Formula & Case & Functional & Remark & Mean Si-N bond length to the surface [angstrom] & Mean Cl-Ti bond length to the surface [angstrom] & Mean charge of a molecule's largest adsorbed fragment from Bader analysis [e] & μ_cell(inhibited) − μ_cell(uninhibited), positive for the positive end outward [e Å] \\
\hline
clean TiN(100) & inhibitor layer of dichlorodimethylsilane (bound by SiMe2Cl2 → SiC2H6Cl* + Cl*), surface cell area 1.78 nm², 0.6 molecules nm⁻² & r2SCAN+rVV10 & its electronic state is in doubt & 1.72 & 2.69 & 0.73 & -0.46 \\